First-principles data

| formula | theory | C-C distance in the transition state (breaking bond) [Å] | magnitude of the transition state's imaginary frequency (rigid slab) [cm-1] | net Bader charge on the adsorbate in the transition state [e] | zero-point correction to the forward barrier [eV] |
|---|---|---|---|---|---|
| elementary step CH₂C(C)CH* → CH₂CC* + CH* over Al/Cu-terminated CuAl₂(101) (θ phase) | rev-vdW-DF2 | 2.14 | 317 | -3.70 | -0.10 |